DFT results

We ran DFT-r2SCAN on Eu2RhH6 (Fm-3m) and found that its ρ is 6.57 g/cc, its energy relative to competing phases is 25 meV atom⁻¹, its cohesion energy is 3.29 eV atom⁻¹ and its density of states at the Fermi level is 0.19 per eV per atom.